Formula & Symmetry & Functional & Average volume per atom [Å3/atom] \\
\hline
Mo$_{13}$Nb$_{3}$ & No. 221 & r2SCAN & 16 \\